sulvanite-type copper tantalum sulfide, neutral S self-interstitial, pure-element reservoirs, 32-atom supercell
functional: r²SCAN
remark: doubtful: it includes the strain energy of another functional's geometry
ΔEf: 1.21 eV

ordered Ta₀.₅Nb₀.₅Te₄ [P422]
functional: PBE
transverse elastic wave velocity in the polycrystal: 1.692 km/s
Debye temperature from elastic wave velocities: 178.9 K

NiIn₄ intermetallic [Ccce], (110) slab, 8.2 Å thick layer
functional: PBE
remark: doubtful: it includes the strain energy of another functional's geometry
surface formation energy: 0.69 J/m²

AgAl intermetallic [P2/m], (100) slab, 3.7 Å thick layer
functional: PBE+D3
calculated band gap Eg: 0.00 eV

wurtzite SnC [P63mc], (10-10) surface, 9.2 Å film, hydrogen-capped
functional: PW91
calculated band gap Eg: 2.14 eV

cesium rubidium gallium sulfide (CsRbGa₂S₄) [C2], (100) slab, 10.6 Å thick layer
functional: SevenNet-0+D3(BJ) (machine-learned potential)
surface formation energy: 0.32 J/m²

Ge₅Si₇ [P3m1], neutral Ge vacancy (site 1 of 5), 36-atom simulation cell
functional: PBEsol
remark: doubtful: the moment doesn't fit the electron count, so bands are partly filled on this k-mesh
total magnetic moment per cell: 0.721 Bohr magnetons
largest on-site spin moment: 0.096 Bohr magnetons

Ru4GeSi3 [R3], As substituting for Ge, 1 in 4
functional: r²SCAN
cell parameter a: 6.700 angstrom
lattice parameter c: 8.284 angstrom
mean distance between the dopant and its 13 nearest neighbours: 2.761 angstrom
change in average atomic volume: 0.351 %